* MgCl2·10H2O (space group C2/m): hybrid DFT (HSE06) calculated direct band gap 6.56 eV, calculated band gap including spin-orbit coupling 6.54 eV